Q: What does r²SCAN give for Hf2WMoN4 (C2/m)?
A: The minimum distance from Hf to its nearest neighbors is 2.243 Å and the first-shell Hf bond distance (max.) is 2.262 Å.

Experiment gives LaFeO3 (Pnma) an ordered moment of 4.6 μB (for Fe).
Q: What does LDA give for rhombohedral lanthanum iron oxide (ferromagnetic (0001) planes stacked antiferromagnetically)?
A: The maximum spin magnetic moment on a single atom is 3.592 μ_B.

Task: estimate the PET-MAD-S 1.6 (machine-learned potential) result for KTiPBr2 (P-6m2).
Answer: G_H 12.88 GPa, isotropic Young's modulus in the Voigt–Reuss–Hill (VRH) scheme 34.99 GPa, stiffness matrix element C11 60.23 GPa, stiffness matrix element C12 52.39 GPa, stiffness matrix element C13 17.27 GPa and stiffness matrix element C33 78.40 GPa

Q: What does PET-OMat-S (machine-learned potential) give for WGe2O6 (C222)?
A: The volume per atom is 20.5 Å^3/atom.